Computed values

Crystal  Space group  System  Theory  Remark  Result
NbAsSe$_5$  No. 11  2D sheet, 2 ML  HSE06+D3(BJ)  -  computed bandgap energy 0.00 eV
ordered Ba$_{0.5}$Sr$_{0.5}$Pt$_4$B  No. 191  C dopant on a B site, 1 out of 6  MACE-MPA-0 (machine-learned potential)  -  substitution energy 2.51 eV
BaSrGe$_3$  No. 15  Al dopant on a Ge site (site 2 of 3), 1 out of 18  r2SCAN meta-GGA  -  substitution energy -0.13 eV
In$_4$NP$_2$As  No. 25  -  HSE06 hybrid DFT  -  N(E) within ~0.4 eV of E$_F$ 0.024 states/eV per atom
Ca$_4$IrO$_6$  No. 167  Cd dopant on an Ir site, 1 out of 4  DFT-LDA  doubtful: it includes the strain energy of another functional's geometry  substitution energy 1.34 eV
TiNb$_5$Ni$_9$  No. 8  -  r²SCAN+rVV10  -  formation energy from the elements -0.13 eV atom⁻¹
As2OS2  P1  sheet, 2 layers  GW (G₀W₀@PBEsol)  -  computed lowest direct band-gap energy E$_{dir}$ 3.183 eV
Zr$_2$Ni$_2$GaSb  No. 122  -  r²SCAN+rVV10  -  hole effective mass (harmonic mean over directions) 0.802 m₀
Ac4O4Br3Cl  I4mm  -  HSE06 hybrid DFT  -  computed bandgap energy 5.59 eV
KC$_2$N$_2$I  No. 12  neutral vacant N site, relative to the pure elements, supercell of 24 atoms  r2SCAN meta-GGA  -  energy of formation 4.38 eV
Au2Ag3Zn6  C2/m  (100) surface, 18.7 Å film  GAM  -  N(E) within ~0.2 eV of E$_F$ 0.285 states/eV per atom
Sr$_2$Ag$_3$AlSn$_4$  No. 115  neutral Al on the Sn site (site 3 of 3), relative to the pure elements, supercell of 30 atoms  HSE06 hybrid DFT  doubtful: it includes the strain energy of another functional's geometry  energy of formation 0.43 eV
Na$_3$HClF  No. 12  -  DFT (PBEsol)  -  Debye temperature (elastic) 350.7 K
ordered InP$_{0.5}$As$_{0.375}$Sb$_{0.125}$  No. 8  Cd dopant on an In site (site 7 of 8), 1 out of 16  r2SCAN meta-GGA  -  computed energy separation between the highest filled and lowest empty states 0.000 eV
YPd$_2$Al  No. 194  neutral Y on the Al site, relative to the pure elements, supercell of 32 atoms  DFT (PBEsol)  -  energy of formation 0.93 eV
HfSHBr  -  2D sheet  PBEsol+SOC  -  computed widest gap in the density of states around E$_F$ 2.201 eV; computed energy separation between the highest filled and lowest empty states 2.201 eV